Simulation summary

Task: estimate the HSE06 result for monoclinic Ge$_{5}$Se$_{3}$Te$_{2}$ (C2/m) (at 1.5 GPa).
Answer: calculated bandgap 0.4 eV